Compound	Symmetry	Method	Result
tetragonal Ti$_{4}$NbC$_{4}$	I4/m, no. 87	r²SCAN	ω$_{p}$ 3.67 eV; √⟨v_F²⟩ 3.75 ×10⁵ m/s; ρ·λ 14.4 ×10⁻¹⁶ Ω m²; smallest principal plasma frequency 3.16 eV; largest principal plasma frequency 3.90 eV; ρ$_{0λ}$ along the best axis 13.0 ×10⁻¹⁶ Ω m²
orthorhombic Ho$_{2}$Co$_{2}$Al	Immm, no. 71	r²SCAN	ω$_{p}$ 2.45 eV; √⟨v_F²⟩ 2.46 ×10⁵ m/s; ρ·λ 21.8 ×10⁻¹⁶ Ω m²; smallest principal plasma frequency 2.21 eV; largest principal plasma frequency 2.70 eV; ρ$_{0λ}$ along the best axis 19.1 ×10⁻¹⁶ Ω m²
monoclinic Ca$_{3}$AuAl$_{3}$	C2/m, no. 12	r²SCAN	ω$_{p}$ 3.24 eV; √⟨v_F²⟩ 3.94 ×10⁵ m/s; ρ·λ 20.1 ×10⁻¹⁶ Ω m²; smallest principal plasma frequency 2.48 eV; largest principal plasma frequency 4.19 eV; ρ$_{0λ}$ along the best axis 13.2 ×10⁻¹⁶ Ω m²
orthorhombic Sc$_{3}$Zr$_{2}$In$_{3}$	Immm, no. 71	r²SCAN	ω$_{p}$ 2.32 eV; √⟨v_F²⟩ 2.67 ×10⁵ m/s; ρ·λ 27.8 ×10⁻¹⁶ Ω m²; smallest principal plasma frequency 1.65 eV; largest principal plasma frequency 2.81 eV; ρ$_{0λ}$ along the best axis 20.8 ×10⁻¹⁶ Ω m²
monoclinic Au$_{6}$AlSn	C2/m, no. 12	r²SCAN	ω$_{p}$ 6.27 eV; √⟨v_F²⟩ 10.2 ×10⁵ m/s; ρ·λ 13.3 ×10⁻¹⁶ Ω m²; smallest principal plasma frequency 6.01 eV; largest principal plasma frequency 6.63 eV; ρ$_{0λ}$ along the best axis 12.0 ×10⁻¹⁶ Ω m²
tetragonal TiCoNi$_{2}$	P4/mmm, no. 123	r²SCAN	ω$_{p}$ 3.21 eV; √⟨v_F²⟩ 3.23 ×10⁵ m/s; ρ·λ 21.3 ×10⁻¹⁶ Ω m²; smallest principal plasma frequency 3.03 eV; largest principal plasma frequency 3.53 eV; ρ$_{0λ}$ along the best axis 16.5 ×10⁻¹⁶ Ω m²
hexagonal Ti$_{6}$Sn$_{2}$Si	P-62m, no. 189	r²SCAN	ω$_{p}$ 2.35 eV; √⟨v_F²⟩ 2.72 ×10⁵ m/s; ρ·λ 25.2 ×10⁻¹⁶ Ω m²; smallest principal plasma frequency 1.40 eV; largest principal plasma frequency 3.55 eV; ρ$_{0λ}$ along the best axis 10.9 ×10⁻¹⁶ Ω m²
orthorhombic Sc$_{6}$CuC$_{4}$	Cmcm, no. 63	r²SCAN	ω$_{p}$ 1.91 eV; √⟨v_F²⟩ 2.74 ×10⁵ m/s; ρ·λ 42.2 ×10⁻¹⁶ Ω m²; smallest principal plasma frequency 0.86 eV; largest principal plasma frequency 3.05 eV; ρ$_{0λ}$ along the best axis 18.0 ×10⁻¹⁶ Ω m²
hexagonal CaPt$_{3}$In$_{2}$	P6/mmm, no. 191	r²SCAN	ω$_{p}$ 5.55 eV; √⟨v_F²⟩ 9.10 ×10⁵ m/s; ρ·λ 15.5 ×10⁻¹⁶ Ω m²; smallest principal plasma frequency 3.39 eV; largest principal plasma frequency 8.33 eV; ρ$_{0λ}$ along the best axis 7.63 ×10⁻¹⁶ Ω m²
orthorhombic ZrTi$_{4}$In	Cmmm, no. 65	r²SCAN	ω$_{p}$ 2.41 eV; √⟨v_F²⟩ 2.16 ×10⁵ m/s; ρ·λ 19.8 ×10⁻¹⁶ Ω m²; smallest principal plasma frequency 1.92 eV; largest principal plasma frequency 2.67 eV; ρ$_{0λ}$ along the best axis 15.8 ×10⁻¹⁶ Ω m²
La2Pt4AgSb3	P-4m2	r²SCAN	ω$_{p}$ 3.57 eV; √⟨v_F²⟩ 5.34 ×10⁵ m/s; ρ·λ 22.3 ×10⁻¹⁶ Ω m²; smallest principal plasma frequency 2.17 eV; largest principal plasma frequency 4.10 eV; ρ$_{0λ}$ along the best axis 17.1 ×10⁻¹⁶ Ω m²
monoclinic KEu$_{2}$F$_{8}$	C2/m, no. 12	r²SCAN	ω$_{p}$ 0.46 eV; √⟨v_F²⟩ 0.34 ×10⁵ m/s; ρ·λ 87.2 ×10⁻¹⁶ Ω m²; smallest principal plasma frequency 0.21 eV; largest principal plasma frequency 0.69 eV; ρ$_{0λ}$ along the best axis 40.7 ×10⁻¹⁶ Ω m²
cubic CaAg$_{2}$Sn	Fm-3m, no. 225	r²SCAN	ω$_{p}$ 4.88 eV; √⟨v_F²⟩ 9.67 ×10⁵ m/s; ρ·λ 20.5 ×10⁻¹⁶ Ω m²
trigonal Mg$_{6}$Ir$_{2}$Pt	P-3m1, no. 164	r²SCAN	ω$_{p}$ 4.68 eV; √⟨v_F²⟩ 8.23 ×10⁵ m/s; ρ·λ 19.2 ×10⁻¹⁶ Ω m²; smallest principal plasma frequency 3.91 eV; largest principal plasma frequency 5.02 eV; ρ$_{0λ}$ along the best axis 17.0 ×10⁻¹⁶ Ω m²
orthorhombic Pd$_{5}$Ga$_{2}$Al	Pbam, no. 55	r²SCAN	ω$_{p}$ 3.74 eV; √⟨v_F²⟩ 4.61 ×10⁵ m/s; ρ·λ 18.1 ×10⁻¹⁶ Ω m²; smallest principal plasma frequency 3.37 eV; largest principal plasma frequency 3.97 eV; ρ$_{0λ}$ along the best axis 15.2 ×10⁻¹⁶ Ω m²
monoclinic Sn$_{4}$SbSe$_{7}$	Cm, no. 8	r²SCAN+rVV10	ω$_{p}$ 1.29 eV; √⟨v_F²⟩ 2.41 ×10⁵ m/s; ρ·λ 75.7 ×10⁻¹⁶ Ω m²; smallest principal plasma frequency 0.76 eV; largest principal plasma frequency 1.70 eV; ρ$_{0λ}$ along the best axis 46.0 ×10⁻¹⁶ Ω m²
orthorhombic MgAg$_{5}$Au$_{6}$	Cmmm, no. 65	r²SCAN	ω$_{p}$ 7.74 eV; √⟨v_F²⟩ 12.3 ×10⁵ m/s; ρ·λ 10.5 ×10⁻¹⁶ Ω m²; smallest principal plasma frequency 7.44 eV; largest principal plasma frequency 7.93 eV; ρ$_{0λ}$ along the best axis 10.1 ×10⁻¹⁶ Ω m²
cubic ScZrFeNi	F-43m, no. 216	r²SCAN	ω$_{p}$ 4.17 eV; √⟨v_F²⟩ 4.72 ×10⁵ m/s; ρ·λ 14.1 ×10⁻¹⁶ Ω m²; current spin polarisation P 74 %
tetragonal Pd$_{5}$TlSe	P4/mmm, no. 123	r²SCAN	ω$_{p}$ 3.35 eV; √⟨v_F²⟩ 4.04 ×10⁵ m/s; ρ·λ 19.8 ×10⁻¹⁶ Ω m²; smallest principal plasma frequency 3.29 eV; largest principal plasma frequency 3.48 eV; ρ$_{0λ}$ along the best axis 19.5 ×10⁻¹⁶ Ω m²
orthorhombic HfBe	Cmcm, no. 63	r²SCAN	ω$_{p}$ 4.62 eV; √⟨v_F²⟩ 3.90 ×10⁵ m/s; ρ·λ 9.91 ×10⁻¹⁶ Ω m²; smallest principal plasma frequency 3.54 eV; largest principal plasma frequency 5.57 eV; ρ$_{0λ}$ along the best axis 7.21 ×10⁻¹⁶ Ω m²
orthorhombic VCrC	P2$_{1}$2$_{1}$2, no. 18	r²SCAN	ω$_{p}$ 2.14 eV; √⟨v_F²⟩ 1.75 ×10⁵ m/s; ρ·λ 20.0 ×10⁻¹⁶ Ω m²; smallest principal plasma frequency 1.71 eV; largest principal plasma frequency 2.45 eV; ρ$_{0λ}$ along the best axis 16.1 ×10⁻¹⁶ Ω m²
tetragonal Pt$_{9}$GaSn$_{2}$	P4/mmm, no. 123	r²SCAN	ω$_{p}$ 2.34 eV; √⟨v_F²⟩ 2.85 ×10⁵ m/s; ρ·λ 27.7 ×10⁻¹⁶ Ω m²; smallest principal plasma frequency 2.12 eV; largest principal plasma frequency 2.45 eV; ρ$_{0λ}$ along the best axis 25.8 ×10⁻¹⁶ Ω m²
SnFeSr2O6	No. 123	r²SCAN+U	ω$_{p}$ 2.15 eV; √⟨v_F²⟩ 5.68 ×10⁵ m/s; ρ·λ 61.8 ×10⁻¹⁶ Ω m²; smallest principal plasma frequency 0.44 eV; largest principal plasma frequency 2.61 eV; ρ$_{0λ}$ along the best axis 41.9 ×10⁻¹⁶ Ω m²
tetragonal La$_{10}$Ga$_{5}$Br$_{4}$	I4/mcm, no. 140	r²SCAN+rVV10	ω$_{p}$ 1.21 eV; √⟨v_F²⟩ 1.92 ×10⁵ m/s; ρ·λ 69.4 ×10⁻¹⁶ Ω m²; smallest principal plasma frequency 0.94 eV; largest principal plasma frequency 1.32 eV; ρ$_{0λ}$ along the best axis 59.5 ×10⁻¹⁶ Ω m²